DFT results

[DFT-LDA] rhombohedral Pb3CdS2Se2 (R-3m, rhombohedral): atomic volume = 24.4 A^3/atom
[PET-OMat-S (machine-learned potential)] orthorhombic TiCu2 intermetallic (Cmcm, orthorhombic): atomic volume = 13.4 A^3/atom